gaseous MnCp(CO)2(PH3), name: dicarbonyl(cyclopentadienyl)(phosphine)manganese by PBE0-D3(BJ)//ωB97X-D3(BJ) (remark: not checked against measurements) -> vertical electron detachment energy of the weakly bound anionic fragment complex 1.72 eV
gaseous Cu(nacnac)(CNMe), name: (N,N'-dimethyl-2,4-pentanediiminato)(methyl isocyanide)copper by ωB97M-V//ωB97X-D3(BJ) (remark: not checked against measurements; the ion is at best metastable) -> vertical photodetachment energy of the anion 0.54 eV
gaseous MnCp(CO)(PF3), name: carbonyl(cyclopentadienyl)(trifluorophosphine)manganese by ωB97M-V//ωB97X-D3(BJ) (remark: not checked against measurements) -> vertical photodetachment energy of the anion 1.96 eV
gaseous SeCl(NHtBu), name: (tert-butylamido)chloroselenium by ωB97M-V//ωB97X-D3(BJ) (remark: not checked against measurements; spin-contaminated) -> vertical electron detachment energy of the weakly bound anionic fragment complex 4.11 eV